First-principles data

TiN (100), bare, reaction CoCp(CO)2 → Co(CO)2* + C5H5* (CoCp(CO)2 = dicarbonyl(cyclopentadienyl)cobalt), A = 1.16 nm² per cell by rev-vdW-DF2//r2SCAN+rVV10 (remark: not checked against measurements) => ΔE, separated reactants → adsorbed products -0.72 eV
Si0.5Ge0.5(100)-(2×1), with one Cl on each dimer atom, etch step (*Si)SiCl3 + HCl(g) → *SiH + SiCl4(g) (HCl breaking the last Si-Si back bond; once the site has reacted with 2 Cl2), 1.22 nm² cell by RPBE//r2SCAN+rVV10 (remark: not checked against measurements; includes the strain of a crowded layer; one random arrangement of the alloy; other bonds change too) => energy change of reaction, separated reactants to products after desorption -4.14 eV, energy of reaction from the isolated reactants to the adsorbed products, without desorption -3.96 eV, desorption energy (E_des) of the gas-phase product -0.18 eV
CH3NH2* → CH2NH2* + H* on Hf/N-terminated HfN(100) by optB88-vdW//rev-vdW-DF2 (remark: not checked against measurements; the program warned about an electronic state) => energy of reaction with all species adsorbed separately -0.23 eV
H atom transfer from adsorbed CH3NH to the Si-terminated Mo5Si3(110) surface, leaving CH3N* by rev-vdW-DF2 (remark: not checked against measurements) => energy of reaction with all species adsorbed separately -0.35 eV
bare Mo(110), reaction MoF6 → MoF4* + F* + F*, 1.12 nm² cell by rev-vdW-DF2//r2SCAN+rVV10 (remark: not checked against measurements) => reaction energy from the separated reactants to the adsorbed products, with the surface annealed -5.26 eV
hydrogen-transfer step CH3CH2OH* + Me-amd* → CH3CH2O* + HMe-amd* over Cu(111), HMe-amd: N,N'-dimethylacetamidine, Me-amd: N,N'-dimethylacetamidinate by rev-vdW-DF2 (remark: not checked against measurements) => energy of reaction with all species adsorbed separately -0.12 eV
the reaction Mo(C6H6)* → Mo(cyclo[CCHCHCHCHCH])* + H* on Si-terminated tetragonal MoSi2(112) by rev-vdW-DF2 (remark: this method puts whole depositions too far uphill) => energy of reaction with all species adsorbed separately -0.16 eV
CH3CH2CH3* → CH3CH2CH2* + H* on Ni/Si-terminated NiSi(111) by r2SCAN+rVV10//rev-vdW-DF2 (remark: not checked against measurements) => energy of reaction with all species adsorbed separately -1.09 eV
amorphous HfO2 with 6.7 OH per nm², reaction [C4H9S]* + Hf(MeCp)2Me2 → Me* + [C4H9S]Hf(MeCp)2Me (Hf(MeCp)2Me2 = dimethylbis(methylcyclopentadienyl)hafnium) at a full inhibitor layer of butanethiol (bound by BuSH + OH* → C4H9S* + H2O; 3.3 per nm²), 1.19 nm² cell by HSE06-D3(BJ)//r2SCAN+rVV10 (remark: not checked against measurements; in the adsorbed product the ligand only bridges to the surface; one patch of a glass that a learned potential made) => ΔE, separated reactants → adsorbed products 0.47 eV
Ta(NH2)F3* dissociation into TaF3* + NH2* on the nitrogen-terminated (10-11) surface of ε-TaN by r2SCAN+rVV10//rev-vdW-DF2 (remark: this method puts whole depositions too far uphill) => energy of reaction with all species adsorbed separately -0.32 eV
acac_ad + HCOOH_ad → Hacac_ad + HCOO_ad on the (10-15) surface of Ru, Hacac: acetylacetone (enol), acac: acetylacetonate by RPBE//rev-vdW-DF2 (remark: not checked against measurements) => energy of reaction with all species adsorbed separately -0.68 eV
CCHCC(C)O* → CCHC* + CCO* on Ir(211) by rev-vdW-DF2 (remark: not checked against measurements) => energy of reaction with all species adsorbed separately -0.31 eV
the reaction Al(CH3)2(Cp)* → Al(CH3)2* + (Cp)* on Al/Ni-terminated NiAl(110) by rev-vdW-DF2 (remark: this method puts whole depositions too far uphill) => energy of reaction with all species adsorbed separately -0.19 eV
the reaction Ir(Me-amd)(CO)2* + H* → Ir(CO)2* + HMe-amd* on Al/Ir-terminated IrAl(110), HMe-amd: N,N'-dimethylacetamidine, Me-amd: N,N'-dimethylacetamidinate by optB88-vdW//rev-vdW-DF2 (remark: this method puts whole depositions too far uphill) => energy of reaction with all species adsorbed separately 0.06 eV
SiICH3* dissociation to CH3* + SiI* on TaSi2(10-12)-Si by rev-vdW-DF2 (remark: not checked against measurements) => energy of reaction with all species adsorbed separately -0.42 eV
methylated amorphous SiO2 (a model of SiOCH), with 2.8 Si-CH3 and 1.4 OH per nm², reaction Ru(chd)(CO)3 → Ru(chd)(CO)2* + CO (Ru(chd)(CO)3 = tricarbonyl(1,3-cyclohexadiene)ruthenium) at a full inhibitor layer of acetic acid (bound by AcOH + OH* → C2H3O2* + H2O; 0.7 per nm²), 1.45 nm² cell by HSE06-D3(BJ)//r2SCAN+rVV10 (remark: not checked against measurements; one patch of a glass that a learned potential made; the slab may have a lower form) => ΔE, separated reactants → adsorbed products 0.62 eV, ΔEr for non-interacting reactants going to non-interacting products 0.88 eV
reaction Al(N(CH3)2)(iPr-amd)* → Al(N(CH3)2)* + iPr-amd* on Al-terminated θ-CuAl2(001), iPr-amd: N,N'-diisopropylacetamidinate by optB88-vdW//rev-vdW-DF2 (remark: this method puts whole depositions too far uphill) => energy of reaction with all species adsorbed separately 0.20 eV
H atom transfer from adsorbed H2O to the Al-terminated RuAl(100) surface, leaving OH* by rev-vdW-DF2 (remark: not checked against measurements) => energy of reaction with all species adsorbed separately -0.96 eV
amorphous-phase Hf2Si2O5N2, reaction Si-N + H2O → Si-OH + H-N of one molecule with one Si-N bond, single bond of length 1.69 Å chosen for a low saddle-point energy, nearest neighbours 3 O and 1 N for the attacked Si, 1 Si and 3 Hf for the leaving N, angles to the bond at the latter 95°, 97° and 138° by r2SCAN+rVV10 (remark: this method missed its lab check on reaction energies; a learned potential made the glass; other bonds change too; the search is unsure in glasses with a metal; the attacked bond doesn't fully break) => overall reaction energy from the free gas molecule and guest-free glass to the product (negative if downhill) -0.70 eV
(01-12) surface of α-AlF3 at its hexacoordinate site, ligand transfer F* + BCl3 → Cl* + BFCl2, which hands Cl to a top Al atom (originally bonded to 6 F; already with 1 Cl in place of as many F), surface area of 1.92 nm² per cell by rev-vdW-DF2//r2SCAN+rVV10 (remark: not checked against measurements; the ligand ends on another atom) => energy change of reaction, separated reactants to products after desorption -0.21 eV
OH-covered Cu2O(100) (5.6 bridging OH per nm²), a model for native Cu oxide, reaction O-H* + Ru(tmm)(CO)3 → O-Ru(CO)3(tmm·H)* (Ru(tmm)(CO)3 = tricarbonyl(trimethylenemethane)ruthenium), A = 1.43 nm² per cell by r2SCAN+rVV10 (remark: not checked against measurements) => ΔE, separated reactants → adsorbed products -0.55 eV
a-Al2O3 with a surface OH coverage of 7.2 per nm², reaction C2H5O* + H2 → C2H6O + H* at a full inhibitor layer of iodoethane (bound by EtI + H* → C2H5* + HI; 4.5 per nm²), A = 1.11 nm² per cell by ωB97M-V//r2SCAN+rVV10 (remark: r2SCAN+rVV10 missed its lab check on layers' densities and losses; one patch of a glass that a learned potential made; the slab has a lower form) => ΔE, separated reactants → adsorbed products 1.55 eV, ΔEr for non-interacting reactants going to non-interacting products 2.16 eV, product desorption energy 0.61 eV
reaction Ti(C6H6)* → Ti* + C6H6* on Al-terminated γ-TiAl(110) by RPBE//rev-vdW-DF2 (remark: this method puts whole depositions too far uphill; may include the slab's own magnetism) => energy of reaction with all species adsorbed separately 1.65 eV
(3 NH2 + 1 NH3) per 4 top Al atoms on AlN(0001), reaction N-H* + Mo(NMe2)4 → N-Mo(NMe2)3* + HNMe2 (Mo(NMe2)4 = tetrakis(dimethylamido)molybdenum), A = 1.00 nm² per cell by optB88-vdW//r2SCAN+rVV10 (remark: not checked against measurements; the polar slab has an unscreened field) => overall reaction energy, separated reactants to separated products (annealed surface) -0.40 eV